Within RPBE, fluorine solute at the Σ5 (210)[001] coincidence-site-lattice symmetric tilt boundary in bcc molybdenum (one solute atom per 0.89 nm²) (remark: only its sign in r2SCAN was checked against measurements) is found to have a Rice-Wang change in the work of separation per solute atom (negative if embrittling) (solute left where the cleavage finds it) of -2.59 eV.